Simulation summary

[MS-B86bl] Al7Ag (Fm-3m), Sn at the Al position (Sn_{Al}) (next to 2 Ag and 10 Al), 1/28 substitution: density of states within about 0.4 eV of the Fermi level = 0.339 states/eV per atom